Computed values

| Formula | Case | Theory | Remark | Result |
|---|---|---|---|---|
| amorphous SiO<sub>2</sub> surface with an OH density of 4.1 nm⁻² | bis(tert-butylimido)bis(dimethylamido)molybdenum adsorbed on a full inhibitor layer of acetic acid (bound by AcOH + OH* → C2H3O2* + H2O; 3.4 per nm²), 1.45 nm² cell | transition-state theory on optB88-vdW//r2SCAN+rVV10 | not checked against measurements; one patch of a glass that a learned potential made; the slab has a lower form; with estimated vibrations | E<sub>a</sub>(molecular desorption, 250 °C) in the Arrhenius rate law 1.07 eV; log10(k<sub>des</sub>/s⁻¹) for molecular desorption at 150 °C 7.0; log10(k<sub>des</sub>/s⁻¹) for molecular desorption at 250 °C 9.4; log10(k<sub>des</sub>/s⁻¹) for molecular desorption at 350 °C 11.1 |
| amorphous Si<sub>3</sub>N<sub>4</sub> with 4.3 NH<sub>2</sub> and 4.3 NH per 100 Å² of surface | tricarbonyl(trimethylenemethane)ruthenium adsorbed, 1.16 nm² cell | transition-state theory on ωB97M-V//r2SCAN+rVV10 | not checked against measurements; one patch of a glass that a learned potential made; the slab has a lower form | E<sub>a</sub>(molecular desorption, 250 °C) in the Arrhenius rate law 0.61 eV; log10(k<sub>des</sub>/s⁻¹) for molecular desorption at 150 °C 9.8; log10(k<sub>des</sub>/s⁻¹) for molecular desorption at 250 °C 11.2; log10(k<sub>des</sub>/s⁻¹) for molecular desorption at 350 °C 12.1; log10(k<sub>des</sub>/s⁻¹) for molecular desorption at 450 °C 12.8 |
| bare W(110) | HfCl4 adsorbed on a full inhibitor layer of (dimethylamino)dimethyl(octyl)silane (bound by SiMe2(nOct)(NMe2) → SiC11H26N* + CH3*; 1.3 per nm²), 1.48 nm² cell | transition-state theory on optB88-vdW//r2SCAN+rVV10 | not checked against measurements; it binds more strongly between the inhibitors; rates may be too high at low temperature; with estimated vibrations | E<sub>a</sub>(molecular desorption, 250 °C) in the Arrhenius rate law 0.64 eV; log10(k<sub>des</sub>/s⁻¹) for molecular desorption at 150 °C 8.8; log10(k<sub>des</sub>/s⁻¹) for molecular desorption at 250 °C 10.3; log10(k<sub>des</sub>/s⁻¹) for molecular desorption at 350 °C 11.3 |